First-principles data

compound & system & functional & remark & E$_{vac}$ − E$_{F}$ [eV] \\
\hline
TiSSe & 2D form & GGA-PBE & doubtful & 5.40 \\
Ge$_{2}$N$_{2}$Te & 2D form & PW91 & - & 5.33 \\
InSbTe$_{3}$ & 2D form & GGA-PBEsol & - & 5.09 \\
FeBr2 & sheet, on the lattice of FeCl2 & GGA-PBE & - & 4.97 \\
WNbS$_{2}$Se$_{2}$ & 2D form, biaxially strained in plane by +3% & revPBE & doubtful & 5.68 \\
SbNbTe4 & sheet, +1% uniaxial strain in its plane, at right angles to a shortest lattice vector & DFT-LDA & - & 4.66 \\
NbHfSe$_{2}$Te$_{2}$ & 2D form & rVV10 & doubtful & 4.58 \\
AgF & sheet & GGA-PBEsol & - & 7.38 \\
ordered Zr$_{0.5}$Ti$_{0.5}$Se$_{1.5}$Te$_{0.5}$ & 2D form & GGA-PBEsol & doubtful & 5.11 \\
SnHfSe$_{2}$Te$_{2}$ & 2D form & HSEsol & doubtful: this k-mesh is coarse for a metal & 5.74 \\
MoCrO$_{6}$ & 2D form, at the lattice parameters of WMoO$_{6}$ & GGA-PBE & doubtful & 8.08 \\
MoNbS$_{3}$Se & 2D form, uniaxial strain ε$_{xx}$ = -1.5%, x ∥ shortest lattice vector & r2SCAN+rVV10 & doubtful & 6.14 \\
SnPbSe$_{3}$ & 2D form, +2.4% in-plane uniaxial strain perpendicular to the shortest lattice vector, other dimensions fixed & GGA-PBE & doubtful & 5.70 \\
TaNbS2Se2 & sheet, -1% uniaxial strain along a shortest lattice vector & GGA-PBE & - & 4.97 \\
Ti3SSe5 & sheet & GGA-PBE & - & 5.48 \\
Ni$_{2}$PClBr$_{2}$ & 2D form, +3% in-plane uniaxial strain perpendicular to the shortest lattice vector & GGA-PBEsol & doubtful & 5.58 \\